DFT results

Formula & Symmetry & Case & Method & Remark & Result \\
\hline
Au$_5$Mn & P-62m & at 6 GPa & MACE-MPA-0 (machine-learned potential) & - & volume 17.0 Å³ per atom \\
S$_2$Si & P6$_3$22 & - & N12 & - & lowest optical phonon at the zone centre (negative if imaginary) -155.7 cm⁻¹; mean electronic relative permittivity 4.736; long-wavelength refractive index (mean over directions) 2.176; birefringence (extraordinary less ordinary index) 0.166 \\
LuCuSn & P63/mmc & - & r²SCAN+SOC & - & formation energy -0.54 eV per atom \\
HRbSn & P2$_1$/m & - & PBEsol+SOC & - & shear modulus (Hill average) 8.00 GPa; Young's modulus (Hill average) 20.17 GPa; Poisson's ratio (Hill average) 0.261; longitudinal speed of sound in a polycrystal 2.525 km/s; transverse speed of sound in a polycrystal 1.437 km/s \\
xenotime-type AsGdO$_4$ & - & +2.25% [110]/[001] shear strain & DFT-PBEsol & - & mean distance to the nearest neighbour 1.801 Å; shortest distance from Gd to its first shell of neighbours 2.317 Å; longest distance from Gd to its first shell of neighbours 2.443 Å \\
Te5Se3O16 & Pm & - & rVV10 & doubtful & hole mass (harmonic mean over directions) 1.343 m_e \\
D019 InTi$_3$ & P6$_3$/mmc & - & hybrid DFT (HSE06) & - & volume 17.8 Å³ per atom \\
Ge$_7$Si$_3$Sn$_2$ & P3m1 & - & PET-OMat-S (machine-learned potential) & - & volume 24.9 Å³ per atom \\
ordered BaScAgTe$_{2.5}$Se$_{0.5}$ & Amm2 & - & DFT (r2SCAN) & - & hole mass (harmonic mean over directions) 0.343 m_e; highest zone-centre vibration of the computed cell 207.0 cm⁻¹; energy of mixing from BaScAgSe3 and BaScAgTe3 in the Cmcm structure -0.279 meV/atom \\
LaRu & P63/mmc & - & hybrid DFT (HSE06) & - & elastic constant C33 235.8 GPa; elastic constant C44 17.87 GPa; Poisson's ratio (Hill average) 0.369; longitudinal speed of sound in a polycrystal 4.017 km/s; transverse speed of sound in a polycrystal 1.830 km/s; elastic Debye temperature 209.1 K \\
CuSiSr$_2$ & R3m & using the Sr$_2$CuGa cell parameters & hybrid DFT (HSE06) & - & calculated band gap 0.00 eV \\
AgCuAl & I4mm & - & RPA@r²SCAN & doubtful: it includes the strain energy of another functional's geometry & formation energy -0.09 eV per atom \\
CdMg4S4Se & I-4m2 & - & r²SCAN+D4 & - & static dielectric constant 6.8 \\
Ba6InGaO10 & I-42m & +3% biaxial strain in the (001) plane, other dimensions held & DFT (r2SCAN) & - & lowest optical phonon at the zone centre (negative if imaginary) -74.23 cm⁻¹ \\
Al$_3$Cu$_2$NiZr$_3$ & P-62m & - & MACE-MPA-0 (machine-learned potential) & - & bulk modulus 120 GPa \\
GeSi2 & Imma & - & TASK & - & calculated band gap 0.89 eV \\